NbMnSi in P-62m
functional: DFT-r2SCAN
elastic constant (C11): 293 GPa
elastic constant (C12): 68.2 GPa
elastic constant (C13): 118 GPa
elastic constant (C33): 223 GPa
elastic constant (C44): 151 GPa

Ba5SiO4Cl6 in C2/c
functional: DFT-r2SCAN
elastic constant (C46): -3.5 GPa

C6H6CoN8O4 in C2/c
functional: r2SCAN+rVV10
elastic constant (C46): -0.9 GPa

YCo2B6 in Immm
functional: DFT-r2SCAN
elastic constant (C44): 177 GPa
elastic constant (C55): 138 GPa
elastic constant (C66): 169 GPa

NiRhTe4 in P2/m
functional: r2SCAN+rVV10
elastic constant (C11): 59.7 GPa
elastic constant (C12): 29.3 GPa
elastic constant (C13): 33.6 GPa
elastic constant (C22): 133 GPa
elastic constant (C23): 54.7 GPa
elastic constant (C33): 132 GPa

C12H12CuN10O6 in P-1
functional: r2SCAN+rVV10
elastic constant (C44): 8.9 GPa
elastic constant (C55): 8.6 GPa
elastic constant (C66): 8.6 GPa
elastic constant (C14): 0.0 GPa
elastic constant (C15): -0.4 GPa
elastic constant (C16): -1.8 GPa

Ca12Ag6In in Im-3
functional: DFT-r2SCAN
elastic constant (C11): 43.1 GPa
elastic constant (C12): 21.3 GPa
elastic constant (C44): 10.2 GPa

Ca8Mg2Cu in C2/m
functional: DFT-r2SCAN
elastic constant (C11): 32.5 GPa
elastic constant (C12): 13.8 GPa
elastic constant (C13): 19.4 GPa
elastic constant (C22): 38.7 GPa
elastic constant (C23): 12.4 GPa
elastic constant (C33): 36.6 GPa

Mg5Ga4 in C2/m
functional: DFT-r2SCAN
elastic constant (C44): 25.1 GPa
elastic constant (C55): 20.3 GPa
elastic constant (C66): 26.7 GPa
elastic constant (C15): 1.0 GPa
elastic constant (C25): -1.8 GPa
elastic constant (C35): -4.9 GPa

PdGaSb in F-43m
functional: DFT-r2SCAN
elastic constant (C11): 117 GPa
elastic constant (C12): 89.7 GPa
elastic constant (C44): 16.6 GPa

AgSn2Bi in Cmcm
functional: r2SCAN+rVV10
elastic constant (C44): 0.0 GPa
elastic constant (C55): 32.1 GPa
elastic constant (C66): 6.6 GPa

Zr3Pd2PtZn3 in P-62m
functional: DFT-r2SCAN
elastic constant (C11): 212 GPa
elastic constant (C12): 120 GPa
elastic constant (C13): 127 GPa
elastic constant (C33): 153 GPa
elastic constant (C44): 55.1 GPa

Sc6RuGe2 in P-62m
functional: DFT-r2SCAN
elastic constant (C11): 149 GPa
elastic constant (C12): 58.5 GPa
elastic constant (C13): 65.3 GPa
elastic constant (C33): 128 GPa
elastic constant (C44): 63.4 GPa

SrRhSb in P2_1/c
functional: r2SCAN+rVV10
elastic constant (C44): 30.2 GPa
elastic constant (C55): 20.1 GPa
elastic constant (C66): 26.3 GPa
elastic constant (C15): -2.1 GPa
elastic constant (C25): -1.6 GPa
elastic constant (C35): -6.7 GPa

W2RhB2 in Immm
functional: DFT-r2SCAN
elastic constant (C44): 115 GPa
elastic constant (C55): 242 GPa
elastic constant (C66): 223 GPa

Cu2ZrTe2S in C2/m
functional: DFT-r2SCAN
elastic constant (C11): 85.6 GPa
elastic constant (C12): 28.3 GPa
elastic constant (C13): 23.8 GPa
elastic constant (C22): 91.1 GPa
elastic constant (C23): 23.6 GPa
elastic constant (C33): 53.9 GPa